DFT results

Within GGA-PBEsol, tetragonal Fe6PtNi in P4/mmm, #123 (+2% biaxial strain in the (001) plane) is found to have a lattice constant a of 3.975 Å, a lattice constant c of 5.986 Å, a density of 10.34 g/cm³, a mean distance to the nearest neighbour of 2.467 Å, a shortest distance from Fe to its first shell of neighbours of 2.445 Å and a longest distance from Fe to its first shell of neighbours of 2.993 Å. cubic lanthanum cobaltite was studied in r2SCAN+rVV10, where its density of states within about 0.2 eV of the Fermi level equals 0.829 states/eV per atom and its spin polarisation near the Fermi level equals -80.88 %. hexagonal tantalum phosphide (TaP) in P-6m2, #187 (on the lattice of MoP) was studied in GGA-PBEsol, where its density of states within about 0.2 eV of the Fermi level equals 0.151 states/eV per atom and its mean Fermi velocity equals 4.742 10⁵ m/s. R8 Ge in R-3 (+2.4% biaxial strain in the (0001) plane) was studied in GGA-PBE, where its strain normal to the (0001) plane equals -1.418 %. Within rev-vdW-DF2, hexagonal PbZnSe2 in P-6m2, #187 is found to have a lattice constant a of 4.057 Å, a lattice constant c of 17.46 Å, a density of 5.745 g/cm³ and a mean distance to the nearest neighbour of 2.596 Å. Within GGA-PBE, monoclinic WMo2VSe8 in Pm, #6 is found to have a calculated band gap of 0.00 eV. hexagonal CoCu in P63/mmc, #194 was studied in PET-OMat-S (machine-learned potential), where its elastic constant C44 equals 53.63 GPa, its Poisson's ratio (Hill average) equals 0.323, its longitudinal speed of sound in a polycrystal equals 5.390 km/s, its transverse speed of sound in a polycrystal equals 2.756 km/s and its elastic Debye temperature equals 409.2 K. trigonal CdPbSeTe in P3m1, #156 was studied in MACE-MPA-0+D3(BJ) (machine-learned potential) (remark: without LO-TO splitting), where its highest zone-center phonon frequency equals 159 cm⁻¹. Pt2CoCu9 in P4/mmm was studied in PW91, where its net magnetic moment equals 0.13 μB per atom. orthorhombic zirconium germanate (ZrGeO4) in Cmmm, #65 (+1% uniaxial strain along [100]) was studied in GGA-PBEsol, where its calculated smallest direct gap equals 1.316 eV. Within GGA-PBEsol, B20 cobalt monosilicide in P213, #198 (-2% uniaxial strain along [001]) is found to have a volume of 10.5 Å³ per atom. Within GGA-PBEsol, LiMg in P4/mmm (remark: doubtful: the k-mesh, or the interpolation on it, may be too coarse) is found to have a lattice constant a of 3.371 Å and a lattice constant c of 3.500 Å.